First-principles data

formula & case & method & remark & result \\
\hline
a-InGaZnO$_4$ & O atom (bonded to 1 In, 2 Ga and 1 Zn; to 2 Ga and 1 Zn without the defect; 3.69 Å from the defect) at interstitial H (charge -1; as H on metal; nearest metals In at 1.7 Å, Ga at 1.9 Å, Ga at 2.9 Å, In at 3.4 Å and In at 3.5 Å) & HSE06 on r2SCAN geometries & such values missed their lab check; a learned potential made the glass; usually not the lowest form at this charge & ¹⁷O quadrupole coupling constant (C_Q) 1.46 MHz \\
amorphous ternary oxide containing indium and zinc in a mole ratio of 1 to 2 & O atom (bonded to 4 In; 2.78 Å from the defect) at an O vacancy holding one H (charge +1; as H on metal; the missing O was bonded to 1 In and 3 Zn; nearest metals Zn at 1.6 Å, Zn at 2.3 Å, In at 2.3 Å, Zn at 2.9 Å and Zn at 3.6 Å) & HSE06 on r2SCAN geometries & such values missed their lab check; a learned potential made the glass; includes a lasting rearrangement of the glass & ¹⁷O quadrupole coupling constant (C_Q) 2.59 MHz \\
amorphous InGaZnO_x (In/Ga/Zn molar ratio 5/1/3) & O atom (bonded to 2 In, 1 Ga and 1 Zn; 2.85 Å from the defect) at an O vacancy (charge +2; the missing O was bonded to 1 In, 1 Ga and 2 Zn; nearest metals Zn at 2.0 Å, Zn at 2.3 Å, In at 2.6 Å, Ga at 2.9 Å and Ga at 3.2 Å) & r²SCAN & such values missed their lab check; a learned potential made the glass; includes a lasting rearrangement of the glass; the sign means little, as η is near 1 & ¹⁷O quadrupole coupling constant (C_Q) 2.42 MHz; EFG tensor asymmetry 0.98 \\
amorphous In-Zn oxide (In:Zn = 1:1) & O atom (bonded to 2 In and 2 Zn at 1.92 to 2.36 Å), defect-free, quenched sample 1 & LAK on r2SCAN geometries & such values missed their lab check; a learned potential made the glass & ¹⁷O quadrupole coupling constant (C_Q) 2.59 MHz \\
amorphous In-Ga-Zn oxide (In:Ga:Zn = 4:1:1) & O atom (bonded to 2 Ga and 1 Zn; 2.85 Å from the defect) at an O vacancy (charge 0; the missing O was bonded to 2 In and 2 Ga; nearest metals Ga at 1.5 Å, Ga at 1.7 Å, In at 2.3 Å, In at 2.4 Å and Ga at 3.4 Å) & r²SCAN & such values missed their lab check; a learned potential made the glass; the structure isn't a minimum in HSE06 & ¹⁷O quadrupole coupling constant (C_Q) 4.03 MHz; EFG tensor asymmetry 0.40 \\
amorphous InGaZnO_x (In/Ga/Zn molar ratio 1/1/2) & O atom (neighbours Ga at 1.87 Å (which has 4 O), Zn at 1.91 Å (5 O), In at 2.13 Å (4 O), Zn at 2.16 Å (3 O); 2.5 Å from the defect) at interstitial H (charge -1; as H on metal; nearest metals Zn at 1.7 Å, Zn at 1.9 Å, In at 2.2 Å, Zn at 2.7 Å and Ga at 3.5 Å) & LAK on r2SCAN geometries & such values missed their lab check; a learned potential made the glass; usually not the lowest form at this charge & ¹⁷O quadrupole coupling constant (C_Q) 2.74 MHz; EFG tensor asymmetry 0.32 \\
amorphous InGaZnO_x (In/Ga/Zn molar ratio 2/2/1) & O atom (bonded to 1 In, 2 Ga and 1 Zn at 1.87 to 2.22 Å), pristine structure from quench run 5 & r2SCAN with semicore states & such values missed their lab check; a learned potential made the glass & ¹⁷O quadrupole coupling constant (C_Q) -2.08 MHz \\
amorphous InGaZnO_x (In/Ga/Zn molar ratio 3/1/2) & O atom (bonded to 2 In and 2 Zn at 1.98 to 2.43 Å), pristine structure from quench run 6 & r²SCAN & such values missed their lab check; a learned potential made the glass & ¹⁷O quadrupole coupling constant (C_Q) 3.82 MHz; EFG tensor asymmetry 0.48 \\
a-Ga$_2$O$_3$ & O atom (bonded to 3 Ga; 3.63 Å from the defect) at an O vacancy holding one H (charge -1; as H on metal; the missing O was bonded to 3 Ga; nearest metals Ga at 1.1 Å, Ga at 1.6 Å, Ga at 2.5 Å, Ga at 3.1 Å and Ga at 3.4 Å) & r²SCAN & such values missed their lab check; a learned potential made the glass; metals trap two of the electrons, and in HSE06 such forms are almost never as stable as charge +1 & ¹⁷O quadrupole coupling constant (C_Q) 4.25 MHz; EFG tensor asymmetry 0.52 \\
amorphous InGaZnO_x (In/Ga/Zn molar ratio 5/1/6) & O atom (bonded to 2 In and 1 Zn at 1.89 to 2.03 Å), pristine structure from quench run 3 & LAK on r2SCAN geometries & such values missed their lab check; a learned potential made the glass & ¹⁷O quadrupole coupling constant (C_Q) 5.14 MHz \\
amorphous In-Ga-Zn oxide (In:Ga:Zn = 1:2:1) & O atom (bonded to 1 In, 1 Ga and 2 Zn; 2.28 Å from the defect) at an O vacancy holding two H (charge +2; as one H on metal and a hydroxyl; the missing O was bonded to 1 Ga and 3 Zn; nearest metals Zn at 1.8 Å, Zn at 1.9 Å, Zn at 2.1 Å, Ga at 2.4 Å and In at 3.4 Å) & r²SCAN & such values missed their lab check; a learned potential made the glass & ¹⁷O quadrupole coupling constant (C_Q) -2.38 MHz; EFG tensor asymmetry 0.79 \\
amorphous In-Ga-Zn oxide (In:Ga:Zn = 4:2:3) & O atom (bonded to 2 In and 2 Zn; 3.89 Å from the defect) at interstitial H (charge -1; as H on metal; nearest metals In at 2.0 Å, In at 2.0 Å, In at 2.3 Å, Zn at 3.0 Å and Zn at 3.0 Å) & r²SCAN & such values missed their lab check; a learned potential made the glass; usually not the lowest form at this charge; includes a lasting rearrangement of the glass & ¹⁷O quadrupole coupling constant (C_Q) -1.67 MHz; EFG tensor asymmetry 0.80 \\
amorphous In-Ga oxide (In:Ga = 3:1) & O atom (bonded to 3 In and 1 Ga at 1.91 to 2.20 Å), defect-free, quenched sample 3 & HSE06 on r2SCAN geometries & such values missed their lab check; a learned potential made the glass; the sign means little, as η is near 1 & ¹⁷O quadrupole coupling constant (C_Q) 2.53 MHz \\
amorphous ternary oxide containing indium and gallium in a mole ratio of 1 to 5 & O atom (neighbours Ga at 2.00 Å (which has 3 O), Ga at 2.04 Å (5 O), Ga at 2.05 Å (4 O), In at 2.21 Å (5 O); 2.58 Å from the defect) at an O vacancy holding one H (charge +1; as H on metal; the missing O was bonded to 3 Ga; nearest metals Ga at 2.0 Å, Ga at 2.2 Å, Ga at 2.7 Å, Ga at 3.0 Å and Ga at 3.3 Å) & HSE06 on r2SCAN geometries & such values missed their lab check; a learned potential made the glass; includes a lasting rearrangement of the glass & ¹⁷O quadrupole coupling constant (C_Q) -1.82 MHz; EFG tensor asymmetry 0.56 \\
amorphous ternary oxide containing indium and zinc in a mole ratio of 2 to 1 & O atom (bonded to 3 In and 1 Zn at 1.98 to 2.12 Å), pristine structure from quench run 1 & HSE06 on r2SCAN geometries & such values missed their lab check; a learned potential made the glass & ¹⁷O quadrupole coupling constant (C_Q) -1.59 MHz \\
amorphous ternary oxide containing gallium and zinc in a mole ratio of 2 to 1 & O atom (bonded to 2 Ga and 2 Zn at 1.84 to 2.29 Å), pristine structure from quench run 1 & r²SCAN & such values missed their lab check; a learned potential made the glass & ¹⁷O quadrupole coupling constant (C_Q) -3.40 MHz; EFG tensor asymmetry 0.67 \\